DFT results

With HSE06, we obtain for Ni3PoO6 [R3] a maximum magnitude of the atomic-sphere moment μ(Ni) of 1.71 μ_B.
With HSE06, we obtain for CaHf₂TiN₄ [Imma] a maximum magnitude of the atomic-sphere moment μ(Ti) of 0.61 μ_B.